First-principles data

1. tetragonal La2ScAlO (P4/mmm): DFT-r2SCAN ΔH_f -1.44 eV atom⁻¹
2. ScRhIr2B (P4/mmm): DFT-r2SCAN ΔH_f -0.75 eV atom⁻¹
3. BaPt2Au4 (I4/mmm): DFT-r2SCAN ΔH_f -0.37 eV atom⁻¹
4. MgZrZn (I4mm): DFT-r2SCAN ΔH_f -0.15 eV atom⁻¹